Q: What does PBE give for WVC<sub>2</sub> in Pmm2?
A: The unit-cell parameter a is 2.778 Å, the length of lattice vector b is 2.880 Å, the c is 4.981 Å, the calculated density is 10.79 g cm⁻³ and the average distance from each atom to its closest neighbor is 2.158 Å.

Task: estimate the rev-vdW-DF2 result for SbTaAs<sub>2</sub>I<sub>2</sub> in P-6m2.
Answer: average DOS within approximately ±0.2 eV of the Fermi level 0.757 states/eV per atom

Q: What does PBE+D3(BJ) give for Ga2B2N3P in P3m1?
A: The calculated density is 4.211 g cm⁻³, the average distance from each atom to its closest neighbor is 1.886 Å, the unit-cell parameter a is 2.631 Å, the c is 15.39 Å and the mean distance between the Ga site and its first-shell neighbors is 2.522 Å.

Q: What does PBE give for Pb<sub>2</sub>O<sub>3</sub> in P2<sub>1</sub>/c (+3.6% strain applied along the [100] axis)?
A: The calculated energy band gap is 1.11 eV.

Q: What does PBE give for Na<sub>2</sub>Bi<sub>2</sub>S<sub>3</sub>Te in Cm (-0.8% strain applied along the [100] axis)?
A: The longest S bond length in the first coordination shell is 3.237 Å and the mean ε<sub>trans</sub> is 0.162 %.

Task: estimate the vdW-DF-C09 result for ScTe<sub>2</sub>Sb<sub>3</sub>Se in R3m (remark: doubtful: it includes the strain energy of another functional's geometry).
Answer: formation energy from the elements -0.26 eV per atom

Task: estimate the PBEsol result for Mg2AsI in R3m (-1.5% biaxial strain in the (0001) plane) (remark: without LO-TO splitting).
Answer: top zone-centre optical mode 349 cm⁻¹

Task: estimate the PBEsol result for VN in P-6m2 (lattice parameters set to WN values).
Answer: average distance from each atom to its closest neighbor 2.185 Å and mean distance d<sub>avg</sub> of the 6 nearest atoms from the V site 2.185 Å